First-principles data

crystal & case & functional & remark & most stable defect charge state with the Fermi energy at the top of the silicon valence band [e] & equilibrium charge state at EF = EC in Si [e] \\
\hline
C on Si's site with added H near the interface of SiO2 on Si(001) & 3.8 Å into the Si from interface 1 & HSE06 & one site in one model; shallow levels aren't counted & 0.00 & -1 \\
dangling bond on twofold Si-coordinated N with H added near the Si3N4/Si(001) interface & 0.7 Å deep in Si, measured from interface 1 & HSE06 & one site in one model; shallow levels aren't counted; a lower structure may be missing; includes a wider rearrangement of the stack & 2 & 0.00 \\
a Si dangling bond (backed by three Si) near the interface of HfO2/nitrided SiO2 on Si(001) & 0.5 Å into the Si from interface 4, the lower (001) face of Si against SiO2 & r2SCAN & one site in one model; shallow levels aren't counted & 0.00 & -1 \\